First-principles data

[r²SCAN+rVV10] t-ZrO2 (101)/6H SiC (0001)B interface: work of separation W_sep = 1.46 J/m², minimum interfacial distance = 1.63 Å
[r²SCAN+rVV10] orthorhombic FeSe2 (010)/SiO2 (100) (I-42d) interface: work of separation W_sep = 0.66 J/m², potential step due to the interface dipole = -0.49 eV
[r²SCAN+rVV10] P-62m Pd2Si(10-10) on P4/mmm MnPt(110): work of separation W_sep = 3.31 J/m², minimum interfacial distance = 2.32 Å, work function difference (Pd2Si minus MnPt) = 0.15 eV
[r²SCAN+rVV10] AlPO4 (10−12) covered by Pt3Sn (111) (remark: this method failed a lab check: a work of adhesion's change between two substrates): work of separation W_sep = 0.65 J/m², work of adhesion (limited to the metal's work of cohesion) = 0.65 J/m², Young–Dupré contact angle = 128 degrees
[r²SCAN+rVV10] tetragonal Mo5Si3 (100)/rhombohedral IrF3 (10-11) interface (remark: this method failed a lab check: work of separation): work of separation W_sep = 3.28 J/m²
[r²SCAN+rVV10] monoclinic NbSe3 (001)/orthorhombic GeAsSe (001) interface (remark: this method failed a lab check: work of separation): work of separation W_sep = 0.26 J/m²
[r²SCAN+rVV10] α-cristobalite-structured SiO2 (111) covered by Rh (001) (remark: this method failed a lab check: a work of adhesion's change between two substrates): work of separation W_sep = 0.35 J/m², work of adhesion (limited to the metal's work of cohesion) = 0.35 J/m², Young–Dupré contact angle = 152 degrees
[r²SCAN+rVV10] CsCl-type YAg (110)/tetragonal NbAs (001) interface (remark: the work of separation and contact potential missed their lab checks): work of separation W_sep = 2.16 J/m², work function difference (YAg minus NbAs) = -1.00 eV
[r²SCAN+rVV10] hexagonal MoP (10-10)/tetragonal Pb2ZrTiO6 (100) [perovskite (110)] interface (remark: this method failed a lab check: work of separation): work of separation W_sep = 0.87 J/m²
[r²SCAN+rVV10] orthorhombic Mo2C (010)/orthorhombic perovskite YScO3 (110) interface (remark: this method failed a lab check: work of separation): work of separation W_sep = 2.13 J/m²
[r²SCAN+rVV10] Mg(0001) on HfC(110) (rock salt structure): work of separation W_sep = 2.83 J/m², work of adhesion (limited to the metal's work of cohesion) = 1.33 J/m², Young–Dupré contact angle = 0 degrees
[r²SCAN+rVV10] rutile-structured TiO2 (110) covered by Ir (111) (remark: this method failed a lab check: a work of adhesion's change between two substrates): work of separation W_sep = 0.79 J/m², work of adhesion (limited to the metal's work of cohesion) = 0.79 J/m², Young–Dupré contact angle = 137 degrees
[r²SCAN+rVV10] cubic ScAl3 (111)/trigonal GaPO4 (0001) interface (remark: this method failed a lab check: work of separation): work of separation W_sep = 1.68 J/m²
[r²SCAN+rVV10] cubic SiC2N4 (100)/tetragonal Ba2SnO4 (001) interface: work of separation W_sep = 0.36 J/m²
[r²SCAN+rVV10] tetragonal Nb21S8 (110)/monoclinic As2Te3 (201) interface (remark: this method failed a lab check: work of separation): work of separation W_sep = 2.96 J/m²
[r²SCAN+rVV10] R3c LiTaO3(11-20) on P-3m1 CaCd2Sb2(10-11): work of separation W_sep = 0.77 J/m², potential step due to the interface dipole = -0.38 eV
[r²SCAN+rVV10] hexagonal AlN (11-20)/cubic SrO (100) interface: work of separation W_sep = 2.32 J/m², minimum interfacial distance = 1.99 Å, potential step due to the interface dipole = 4.26 eV
[r²SCAN+rVV10] trigonal GeO2 (10-11)/SiO2 (100) (I-42d) interface: work of separation W_sep = 1.60 J/m², potential step due to the interface dipole = -0.31 eV
[r²SCAN+rVV10] L12 ScRh3 (100)/tetragonal NbP (001) interface (remark: the work of separation and contact potential missed their lab checks): work of separation W_sep = 4.08 J/m², minimum interfacial distance = 2.24 Å, work function difference (ScRh3 minus NbP) = 0.38 eV
[r²SCAN+rVV10] Fd-3m Si(111) on P63/m Si3N4(0001): work of separation W_sep = 2.73 J/m², potential step due to the interface dipole = 0.02 eV
[r²SCAN+rVV10] trigonal GeO2 (10-10)/benitoite-type BaTiSi3O9 (11-20) interface: work of separation W_sep = 1.21 J/m², potential step due to the interface dipole = -0.06 eV
[r²SCAN+rVV10] tetragonal TaAs (001)/orthorhombic NiSi (001) interface (remark: the work of separation and contact potential missed their lab checks): work of separation W_sep = 2.14 J/m², work function difference (TaAs minus NiSi) = -0.30 eV
[r²SCAN+rVV10] orthorhombic FeAl3Si2 (001)/orthorhombic CaB2O4 (101) interface (remark: this method failed a lab check: work of separation): work of separation W_sep = 0.99 J/m²
[r²SCAN+rVV10] tetragonal NbP (001)/orthorhombic Sr2Ta2O7 (010) interface (remark: this method failed a lab check: work of separation): work of separation W_sep = 0.42 J/m²